First-principles data

When Au1 Cs6 Sb1 Te1 in #44 is calculated with r2SCAN+rVV10, the average volume per atom is 56.1 Å³ per atom.
We ran r2SCAN on Zr3Ti2Cu3H (zirconium titanium copper hydride) in #193 and found that its mass per unit volume is 6.78 g cm⁻³, its E_coh per atom is 4.67 eV/atom and its N(EF) is 0.736 per eV per atom.
When CsNiI3 in P63/mmc is calculated with r2SCAN+rVV10, the formation enthalpy is -0.89 eV/atom.
We ran HSE06 on KYCd2Te4 in P-3m1 and found that its calculated band gap Eg is 1.97 eV.
When Cu2ZnO4 (copper zinc oxide) in #227 is calculated with r2SCAN, the maximum local magnetic moment is 1.03 μ_B, the magnetisation μ0M is 0.66 T and the min(E_non-FM) − EFM is 4 meV per magnetic atom.
When VF2 (vanadium fluoride) in #61 is calculated with r2SCAN+U+rVV10, the formation enthalpy is -2.95 eV/atom.
When Si3(NH3)Cl11N in P1 is calculated with r2SCAN+D4, the average volume per atom is 22.7 Å³ per atom.
We ran PBEsol on BaTcCoAs2 in I-4m2 and found that its average volume per atom is 20.1 Å³ per atom.